Simulation summary

* PtNi3Ge2Si2 [Pm]: SevenNet-0 (machine-learned potential) average volume per atom 14 Å³/atom
* Sb<sub>2</sub>S<sub>2</sub>Te [I4/mmm]: PBE+D3(BJ) average volume per atom 25 Å³/atom
* Pt<sub>3</sub>Cu<sub>3</sub>Al<sub>2</sub> [R-3m]: PBE average volume per atom 14 Å³/atom
* V6PN2 [P-31m], P-31m order with 67% unlike pairs: PET-OMat-S (machine-learned potential) average volume per atom 12 Å³/atom
* ScZn2Ge2 [I4/mmm]: SevenNet-0 (machine-learned potential) average volume per atom 18 Å³/atom
* SiAl<sub>2</sub> [P-3m1]: PBE average volume per atom 16 Å³/atom
* BaCaTi<sub>2</sub>O<sub>6</sub> [Pmm2], +4.5% uniaxial strain along [010]: rigid-ion Morse (force field) (remark: doubtful) average volume per atom 12 Å³/atom
* Al<sub>2</sub>TeS [Fmmm]: PBEsol average volume per atom 24 Å³/atom
* MgLu<sub>2</sub>O<sub>4</sub> [I4/mmm]: PBEsol average volume per atom 11 Å³/atom
* Sr<sub>2</sub>NbTiO<sub>6</sub> [P4/mmm]: r²SCAN average volume per atom 13 Å³/atom
* Ta3CN2 [C2/m]: r²SCAN average volume per atom 11 Å³/atom
* MgSnO<sub>3</sub> (magnesium metastannate) [R3m]: optB88-vdW average volume per atom 14 Å³/atom